First-principles data

| formula | space group | system | expt. | method | remark | E_surf [J/m²] |
|---|---|---|---|---|---|---|
| VSnO4 (100) surface | Cmmm | t_film = 9.7 Å | - | PET-OMat-S (machine-learned potential) | - | 1.2 |
| Hf2TiN3 (110) surface | I4/mmm | t_film = 6.7 Å | - | PET-MAD-S 1.6 (machine-learned potential) | - | 1.5 |
| W5Mo2 (001) surface | C2/m | t_film = 15.8 Å | - | DFT-PBE | - | 3.4 |
| VCrAs2 | Pmc21 | (010) surface, 12.3 Å film | - | PET-OMat-S (machine-learned potential) | - | 2.0 |
| Be2GaTi3 (10-10) surface | P-3m1 | t_film = 3.7 Å | - | DFT-PBE | doubtful: it includes the strain energy of another functional's geometry | 2.3 |
| TiW7 (010) surface | Cmmm | t_film = 11.2 Å | - | DFT (r2SCAN) | - | 3.4 |
| ZrTiS4 | P21/m | (010) surface, 5.5 Å film | - | DFT-PBE | doubtful: it includes the strain energy of another functional's geometry | 0.7 |
| wurtzite GaP | P63mc | (10-10) surface, 13.2 Å film | GaP (zinc-blende, F-43m): surface energy = 1.9 J/m² ((110) face) | DFT-PBE | doubtful: it includes the strain energy of another functional's geometry | 0.6 |
| rutile GeO2 | P42/mnm | (110) surface, 9.4 Å film | - | PBEsol+D3(BJ) | doubtful: it includes the strain energy of another functional's geometry | 1.5 |
| B2 NiMn (110) surface | Pm-3m | t_film = 10.3 Å | - | DFT-PBE | - | 1.7 |
| Bi2Pd (100) surface | I4/mmm | t_film = 8.4 Å | - | DFT-PBE | - | 0.5 |
| zinc-blende AlP | F-43m | (110) surface, 7.8 Å film | - | DFT (LDA) | - | 1.1 |
| NiCuAl (110) surface | I4mm | t_film = 6.2 Å | - | DFT (r2SCAN) | doubtful: it includes the strain energy of another functional's geometry | 1.6 |
| L12 cerium trialuminide (111) surface | - | t_film = 19.9 Å | - | PET-OMat-S (machine-learned potential) | - | 1.0 |
| Al | Fm-3m | (111) surface, 11.7 Å film | Al (Fm-3m): mean surface energy = 0.98 J/m² | DFT (LDA) | doubtful: it includes the strain energy of another functional's geometry | 1.0 |
| CaN2 (calcium diazenide) | I4/mmm | (100)-oriented surface, t_film = 9.0 Å | - | DFT-PBE | - | 0.5 |
| AlBSb2 (11-20) surface | R3m | t_film = 8.0 Å | - | PET-MAD-S 1.6 (machine-learned potential) | - | 0.6 |
| Mo3Ag2 (100) surface | C2/m | t_film = 6.8 Å | - | PET-OMAD-S (machine-learned potential) | - | 2.7 |
| TiNbRu2 | Fm-3m | (110) surface, 8.7 Å film | - | PET-OMat-S (machine-learned potential) | - | 2.1 |
| zinc-blende indium phosphide (110) surface | F-43m | t_film = 6.3 Å | surface energy = 0.86 J/m² ((110) face, fracture surface energy) | DFT (LDA) | doubtful: it includes the strain energy of another functional's geometry | 0.8 |
| CrB-type YGe (010) surface | Cmcm | t_film = 21.5 Å | - | PW91 | doubtful: it includes the strain energy of another functional's geometry | 0.9 |
| ordered Hf0.5Ti0.5O2 (100) surface | C2/m | t_film = 6.0 Å | - | SevenNet-l3i5 (machine-learned potential) | - | 0.5 |
| CoNiAl2 (100) surface | P21 | t_film = 9.1 Å | - | EAM (force field) | - | 2.5 |
| In4NPAs2 (010) surface | Cm | t_film = 8.3 Å | - | DFT-PBE | - | 0.4 |
| monoclinic InGaO3 | C2/m | (100) surface, 12.7 Å film | - | DFT-PBEsol | - | 0.5 |
| Bi4PO4Cl (010) surface | C2/m | t_film = 3.8 Å | - | DFT-PBE | doubtful: it includes the strain energy of another functional's geometry | 0.4 |
| InGaBP3 (11-20) surface | P3m1 | t_film = 5.6 Å | - | PW91 | doubtful: it includes the strain energy of another functional's geometry | 0.4 |
| ordered In0.2Al0.8Sb (100) surface | Imm2 | t_film = 4.5 Å | - | DFT-PBE | - | 0.4 |
| chalcopyrite copper gallium diselenide (110) surface | - | t_film = 4.0 Å | - | DFT (LDA) | doubtful: it includes the strain energy of another functional's geometry | 0.5 |
| rhombohedral perovskite lanthanum gallate (11-20) surface | - | t_film = 5.6 Å | - | PET-OMat-S (machine-learned potential) | - | 0.8 |
| Pb3SSe2 (001) surface | Immm | t_film = 19.6 Å | - | DFT-PBE | - | 0.3 |
| TiSi (titanium monosilicide) | Cmmm | (100)-oriented surface, t_film = 10.9 Å | - | DFT-PBE | - | 1.6 |